Calculated properties

formula, space group, functional, result
Cd4Al6PoO12, I-43m, DFT (r2SCAN), E_above_hull 0.0 meV/atom; cohesive energy of the solid 5.23 eV atom⁻¹; crystal density 4.59 g/cc; formation energy E_f calculated with spin–orbit coupling (SOC) -2.519 eV atom⁻¹
In₂YCa₃, "Pmc2₁, orthorhombic", DFT (r2SCAN), volume-specific absorption cross-section σ_abs/V of a small sphere in H₂O (400–700 nm) 25 μm²/μm³; volume-specific absorption cross-section σ_abs/V of a small sphere in H₂O (700–1350 nm) 5.7 μm²/μm³
EuCd(OH)2Cl2, P3m1, DFT (r2SCAN), mean atoms-in-molecules (AIM) basin volume for Eu 18.6 Å^3; mean atoms-in-molecules (AIM) basin volume for Cd 17.2 Å^3; mean atoms-in-molecules (AIM) basin volume for O 16.1 Å^3; mean atoms-in-molecules (AIM) basin volume for H 2.5 Å^3; mean atoms-in-molecules (AIM) basin volume for Cl 29.5 Å^3
C₃₅H₂₇N₃O₂, "C2, monoclinic", r2SCAN+rVV10, electric field gradient Vzz at O 16.2 ×10²¹ V/m²; EFG asymmetry parameter η at the O site 0.75; magnitude of CQ(O) 10.0 MHz; O NQR frequency ν_NQR (highest line) 2.76 MHz